DFT results

The (111) coherent twin boundary in elemental silicon (Si) [Fd-3m, cubic] (electron concentration 2×10²⁰ cm⁻³) was studied in DFT (r2SCAN) (remark: not checked against measurements), where its fault energy per unit area equals 21.7 mJ/m².
the intrinsic (111) fault in a sphalerite-structure Ga0.75Al0.25As random alloy (solute atoms not allowed to segregate) was studied in HSE06 on r²SCAN geometries (remark: the same calculation in r2SCAN missed its lab check), where its stacking fault energy (SFE) equals 37.8 mJ/m².